DFT results

compound; space group; case; method; remark; result
(110)-oriented cubic TiRb₂F₆ surface; -; outermost layer 2 F, subsurface Rb₂TiF₂, from the bulk band edges; r²SCAN; -; electron affinity 3.56 eV
lanarkite (Pb₂O₅S); -; (001) facet, outermost layer O, subsurface S; r²SCAN; -; specific surface energy 0.37 J/m²
(011̄8)-oriented ordered Mg₀.₅Hg₀.₅S surface; #160; outermost layer MgHgS₂, subsurface MgHgS₂, from the bulk band edges; r²SCAN; -; IP 6.07 eV
(001)-oriented NpLi₄O₅ surface; #87; outermost layer NpLi4O5, subsurface NpLi4O5, from the bulk band edges; r²SCAN; -; IP 4.45 eV
(001)-oriented YP₃O₉ surface; #11; outermost layer YO, subsurface O and 2 O; r²SCAN; -; specific surface energy 0.84 J/m²
AlGaAg₂S₄; #82; H in an interstitial position (Hᵢ); r2SCAN with HSE06 band edges; -; "transition level (+1/-1) above E_v 1.89 eV; transition level (+1/-1) below E_c 0.82 eV"
K-phase YSiO2N; C2/c; Al on Si's site, site 8f at 0.2 0.21 0.12; r2SCAN with HSE06 band edges; "further charges may be stable; By its imaginary polar vibration the perfect crystal would distort at 0 K, and these numbers are for the undistorted form"; "unpaired-spin count for q = 0 1; unpaired-spin count for q = -1 0.00"
SnBiSe; #160; -; r2SCAN+rVV10; -; enthalpy of formation -0.23 eV atom⁻¹
(310)-oriented GaTi₈C₄ surface; #87; outermost layer Ti, subsurface Ti; r²SCAN; -; WF 3.74 eV
(101̄0)-oriented CaCu5-type Cu₅La surface; -; outermost layer Cu, subsurface 2 Cu; r²SCAN; -; WF 4.33 eV
Zr₃Sr₂O₈; #12; Sr-on-Zr antisite defect (Sr_{Zr}), 4h position, fractional coordinates 0, 0.26, 0.5, optimal growth conditions for forming this defect; r2SCAN with HSE06 band edges; -; defect formation energy at mid-gap 1.55 eV
(103)-oriented Nb₂La₃N₅Se₂ surface; #139; outermost layer half a plane of La, subsurface Se; r²SCAN; -; mean of the two principal surface stresses (tension positive) 2.3 N/m
NdRe2; P63/mmc; (10-11) surface, ending in half a plane of Re over NdRe; r²SCAN; -; WF 2.78 eV
(011)-oriented Ti₄SrO₈ surface; #2; outermost layer half a plane of O, subsurface half a plane of O and Ti, from the bulk band edges; HSE; -; IP 5.69 eV
tetragonal TiSrO₃; -; Ti vacancy (V_{Ti}); HSE; "sensitive to the host's soft mode; the perfect host can distort, which the reference lacks; v_Ti can rearrange into a lower defect"; M_tot (q = -4) 0 Bohr magnetons
VO₂; #62; neutral O vacancy (Vac_{O}), Wyckoff position 4c at (0.45, 0.25, 0.58), O-rich limit; r2SCAN+U; -; change in total magnetic moment 2 Bohr magnetons